Calculated properties

a photodiode's simulation (drift-diffusion, with HSE06's gap and carriers and r²SCAN+rVV10's spectrum) predicts that orthorhombic As2CdGe (space group Pna2_1) (wavelength: 850, thickness: 800, diameter: 10, bias: 2.8, gap: HSE06, bands: hse06) has a photodiode bandwidth of 93.60 GHz, a quantum efficiency at 850 nm of 96 %, a bandwidth-efficiency product of 89.50 GHz and a saturation current density of 32199.8 A/cm². a photodiode's simulation (drift-diffusion, with HSE06's gap and AMSET on r²SCAN's bands) gives rhombohedral K2O3Sn2 (space group R32) (wavelength: 580, thickness: 600, diameter: 10, bias: 0.5, gap: HSE06, bands: semilocal) (remark: without piezoelectric scattering) a photodiode bandwidth of 17.96 GHz, a bandwidth-efficiency product of 17.45 GHz and a saturation current density of 2548.5 A/cm².